{"compound": "AsH3 adsorbed on bare Cu(111)", "system": "coverage 1.14 per nm², intact", "method": "r2SCAN+rVV10", "shortest As(adsorbate)-Cu(surface) bond length [Å]": 2.36, "largest change in arsenic-hydrogen bond length on adsorption [Å]": -0.007}